DFT results

DFT-PBE predicts that RuNi<sub>3</sub>Si<sub>8</sub> in Cmmm, #65 has a DOS within ~0.4 eV of E<sub>F</sub> of 0.233 states/eV per atom. DFT-PBEsol predicts that ordered Sn<sub>0.5</sub>Ge<sub>0.5</sub>Se<sub>2</sub> in P2<sub>1</sub>/c, #14 (remark: doubtful) has a DOS within ~0.4 eV of E<sub>F</sub> of 0.232 states/eV per atom. AM05 gives VTaNbC<sub>3</sub> in C2/m, #12 (C2/m configuration, 56% heteroatomic pairs) a DOS within ~0.4 eV of E<sub>F</sub> of 0.429 states/eV per atom. LAK predicts that NbWMo<sub>2</sub>Se<sub>8</sub> in P3m1, #156 has a DOS within ~0.4 eV of E<sub>F</sub> of 0.200 states/eV per atom.